Simulation summary

At the DFT (r2SCAN) level, a (110) slab of CoV (t ≈ 10 Å, outermost Co atoms replaced with Ru) shows a DOS near EF (about ±0.2 eV) of 0.786 states/eV per atom, a spin polarization near the Fermi level of 34.36 % and a largest single-site spin moment (m_max) of 1.503 μ_B. According to hybrid DFT (HSE06), the (110) face of InLa₂Zn (space group P4/mmm, no. 123) (film thickness 13.3 Å) (remark: doubtful: it includes the strain energy of another functional's geometry) has a surface energy γ of 0.9 J m-2. At the r2SCAN-L level, Al substituting for Zn in Pd9CuZn2 (space group P4/mmm) (1 in 8) (remark: doubtful: it includes the strain energy of another functional's geometry) shows a substitutional energy of -1.0 eV. According to PET-OMat-S (machine-learned potential), a neutral phosphorus vacancy defect (site 2 of 2) in CaPPt (space group Pmc2₁, no. 26) (24-atom supercell, referenced to the pure elements) has an energy of formation of 2.3 eV. At the BEEF-vdW level, a 2D sheet of NbSe₅ (space group Cmcm, no. 63) (1 ML) (remark: doubtful: it includes the strain energy of another functional's geometry) shows an enthalpy of formation of -0.3 eV/atom. At the DFT (PBEsol) level, substitutional phosphorus on the bismuth site in BiCa₂OSbSr₂ (space group I4mm, no. 107) (1/5 substitution) shows a substitutional energy of -0.3 eV. According to DFT (PBEsol), the (110) surface of Mg2Y3Au2AgIn (space group Amm2) (7.7 Å film) has a work function of 3.5 eV. According to hybrid DFT (HSE06), the (100) face of CrIr (space group Pmma, no. 51) (film thickness 8.3 Å) has a DOS near EF (about ±0.2 eV) of 0.627 states/eV per atom.